With HSE06 ΔSCF on r2SCAN+rVV10 geometries, we obtain for an N atom (bonded to 2 C and Zr) of intact adsorbed Zr(NMe2)4 on beta-Si3N4 (0001) (clean surface) (coverage = 0.67/nm2) (remark: its lab check passed, but had no case like this; the surface is metastable, as it has a lower form; partly dissociated, with a bond stretched by over 18%) a core-level N 1s binding energy (from the vacuum level of the adsorbate-free surface, calibrated to one measured line) of 403.40 eV and a core-level N 1s binding-energy shift (relative to the substrate's own line) of 0.75 eV.

With r2SCAN+rVV10, we obtain for GeH4 on a GaN(0001) slab with NH2 on three out of four top Ga atoms and NH3 on the others (intact molecule, surface coverage 0.95 nm^-2) (remark: the slab has an unscreened polarization field) a net Bader charge on the adsorbate of 0.00 e and a vacuum level shift on adsorption of 0.07 eV.

Calculations on a free-standing (-111) film of 6 cation layers cut from monoclinic (P21/c) HfO2 (with 2 H2O taken up on each face, doped with 1 Al for Hf and 1 interstitial H per 44 Å² cell, dopants in the outermost cation layer) with one-shot HSE06 on r2SCAN+rVV10 orbitals and geometries (remark: not checked against measurements; sensitive to the arrangement of H; the k-mesh can miss a band edge) yield an ionisation energy (face near the dopants) of 6.84 eV, an ionisation energy (far face) of 7.02 eV, an electron affinity (face near the dopants) of 1.26 eV, an electron affinity (far face) of 1.44 eV and a theoretical band gap (counting any surface states) of 5.57 eV.

With r²SCAN, we obtain for an Ar interstitial in palladium (Pd) (Fm-3m) (kick-out geometry (lowest energy), Ar in the Pd site with the ejected Pd nearby, 13 Pd neighbours of Ar, host Pd moved off lattice positions) (remark: run without spin, though r2SCAN would give the crystal moments) a vibrational energy ħω of Ar in the fixed host (lowest of three modes) of 20 meV, a vibrational energy ħω of Ar in the fixed host (middle of three modes) of 22 meV and a vibrational energy ħω of Ar in the fixed host (highest of three modes) of 22 meV.

With PBEsol on r2SCAN geometries, we obtain for a primary knock-on silicon atom in carborundum (SiC) (P63mc) (4H polytype, PKA on one of the polytype's inequivalent sites, bonded to 4 C, 192-atom supercell at 0 K, recoil about 3° from [11-20] and 37° from a bond to a neighbour, impact parameter 0.2 Å with the Si atom 3.1 Å ahead, single trajectory at 56.3 eV recoil energy) (remark: not checked against measurements) an energy stored in the relaxed damage of 10.78 eV.

Calculations on the transition state of the gas-phase oxygen transfer RuCl4 + N2O → RuOCl4 + N2 (singlet path) with ωB97X-D3(BJ) (remark: spin-contaminated) yield a N-O distance (breaking bond) of 1.64 Å, a N-O Mayer bond order (breaking bond) of 0.48, a Ru-O distance (forming bond) of 1.85 Å and a Ru-O Mayer bond order (forming bond) of 0.99.

Calculations on interstitial Ca at the 30° Shockley partial in Si (Fd-3m) (Burgers vector 1/6⟨112⟩, line along ⟨110⟩, glide plane (111), core structure: glide set, with its core atoms paired along the line, one defect per 15.4 Å of line) with HSE06 on r2SCAN geometries (remark: the same calculation in r2SCAN missed its lab check) yield a binding energy to the dislocation (positive if they attract, charge +2) of 2.52 eV.

With PBEsol on r2SCAN geometries, we obtain for a Cr-for-Al substitution in titanium trialuminide (TiAl3) (I4/mmm) (most stable of the symmetry-inequivalent sites) a magnetic moment of Cr of 2.22 μB.

Calculations on Mn on Ga's site in β-Ga2O3 (C2/m) (octahedral Ga site, neutral, 4 unpaired electrons) with HSE06 yield a distance from Mn to O (the 5th nearest O) of 2.08 Å, a stretching force constant between Mn and O (the 5th nearest O) of 3.6 eV/Å², a distance from Mn to O (the 6th nearest O) of 2.22 Å and a stretching force constant between Mn and O (the 6th nearest O) of 0.9 eV/Å².

Calculations on AlCl3 adsorbed on Al-terminated Ni2Al3(10-11) with detailed balance with unit sticking on optB88-vdW//rev-vdW-DF2 (remark: the same calculation in rev-vdW-DF2 missed its lab check on binding energies) yield a log10 of the desorption rate constant in s⁻¹ (200 °C) of -11.0, a log10 of the desorption rate constant in s⁻¹ (300 °C) of -6.3 and a log10 of the desorption rate constant in s⁻¹ (400 °C) of -3.0.

Calculations on the reaction NiCl2* + Si* → NiCl* + SiCl* on Ni-terminated δ-Ni2Si(100) (axes b < a < c) precovered with 13.4 Si per nm² (A = 1.05 nm²) with rev-vdW-DF2 (remark: this method missed its lab check on clean surfaces' barriers; the surface itself rearranges; it may split as it lands; the barrier may be too low, as DFT didn't follow the whole path) yield an activation barrier from the separately adsorbed reactants of 0.27 eV.

Calculations on a Na interstitial in monoclinic zirconium(IV) oxide with HSE06 (remark: a lower state may be missing; the host's gap may be too narrow; this method missed its lab check) yield a transition level below conduction band (+1/0) of 0.28 eV.

Calculations on La on Zr's site next to N on O's site in ZrSiO4 (I41/amd) (charge +1, spin 1/2, about C1 symmetry, nucleus: Si with 3 O at 1.59 to 1.60 Å and 1 N at 1.81 Å, 1.81 Å from the atom with the most spin) with r2SCAN on HSE06 geometries (remark: a lower, rearranged state exists; the isotropic part lacks core polarization) yield an isotropic ²⁹Si hyperfine coupling a of 4.95 MHz and an axial ²⁹Si hyperfine coupling b (A∥ = a + 2b) of -2.73 MHz.

With PBEsol on HSE06 geometries, we obtain for the N-N pair (N(O)–N(O)) in bixbyite diindium trioxide (charge +2, spin 1, about C2 symmetry, nucleus: O with 4 In at 2.13 to 2.25 Å, 3.5 Å from the atom with the most spin, mean of 2 alike) an isotropic ¹⁷O hyperfine coupling a of -2.94 MHz, an axial ¹⁷O hyperfine coupling b (A∥ = a + 2b) of -1.19 MHz, a quadrupole coupling eQVzz/h of ¹⁷O of 1.69 MHz and a net spin on the atom (in its Voronoi cell) of 0.015 electrons.

With r2SCAN molecular dynamics, we obtain for one impact of a neutral 25 eV Ar atom on α-quartz SiO2(0001) with 9.7 geminal silanols per nm², after adding 2.8 HCl per nm² (θ = 0°, aim point 0.1 Å from the topmost Si atom, impact parameters 1.83 Å to H at 1.2 Å above the top and 1.46 Å to H at 0.7 Å above the top, T = 0 K, depth positive below the host's topmost atom and negative above) (remark: the total energy wasn't well conserved; one trajectory, not a mean) a kinetic energy of the slab (at 291.1 fs) of 6.60 eV and a kinetic energy of the slab (at 413.3 fs) of 4.72 eV.

With HSE06, we obtain for a native O interstitial in A-type lanthanum sesquioxide (M_tot = 1 μ_B at q = -1, M_tot = 0 μ_B at q = -2) (remark: one charge is never the lowest (negative U)) a transition level above valence band (-1/-2) of 1.58 eV and a transition level below conduction band (-1/-2) of 3.66 eV.